Calculated properties

Formula	Space group	System	Theory	Result
CsKMgPb	Amm2	-	WC	DOS within ~0.2 eV of E<sub>F</sub> 0.334 states/eV per atom; energy per atom referenced to the P21/m structure 9.49 meV per atom
Mg2CdZnTe4	I-42m	+1% biaxial strain in the (001) plane	r²SCAN	direction-averaged hole mass m<sub>h</sub> (harmonic mean) 0.345 m₀; strain energy 0.848 meV per atom; average in-plane stress (tensile positive) 0.431 GPa